1. cubic AlCuPdIr (F-43m, No. 216): hybrid DFT (HSE06) K$_0$ 208 GPa
2. Ca4As2HI (R-3m): PBEsol+D3 K$_0$ 35 GPa
3. tetragonal Ga$_3$Ir$_4$Ge (P4/mmm, No. 123): DFT-PBEsol K$_0$ 241 GPa
4. Mg2LaCuP3 (P63/mmc): hybrid DFT (HSE06) K$_0$ 69 GPa